Q: What does WC give for an AlZn(11$\bar{2}$0) slab in R$\bar{3}$m, no. 166 (d$_{slab}$ = 8.6 Å)?
A: The workfunction is 3.79 eV.

Q: What does r²SCAN give for the (11-20) surface of Ti2CN in R-3m (7.5 Å film)?
A: The workfunction is 3.51 eV.

Task: estimate the GGA-PBEsol result for the (10-10) surface of VCrSe2 in P-3m1 (12.6 Å film) (remark: not the ground state; doubtful).
Answer: workfunction 4.57 eV

Q: What does GGA-PBEsol give for a (110) thin film of CdScMgSr (thickness ≈ 8 Å, Ca substituted for the outermost Sr)?
A: The workfunction is 3.38 eV.

Q: What does GGA-PBE give for a Ni$_{2}$GeSi(010) slab in Pmc2$_{1}$, no. 26 (d$_{slab}$ = 17.2 Å)?
A: The workfunction is 4.33 eV.

Q: What does revPBE give for a (110)-oriented surface of osbornite (titanium nitride) (d$_{slab}$ = 5.9 Å)?
A: The workfunction is 2.83 eV.
In the lab, TiN (Fm-3m) shows a work function of 4.7 eV.

Task: estimate the GGA-PBE result for a (101)-oriented surface of Ni$_{2}$B (dinickel boride) in I4/mcm, no. 140 (d$_{slab}$ = 8.1 Å).
Answer: workfunction 4.85 eV

Q: What does r²SCAN give for an Al$_{4}$CuIr(100) slab in I422, no. 97 (d$_{slab}$ = 6.0 Å)?
A: The workfunction is 4.37 eV.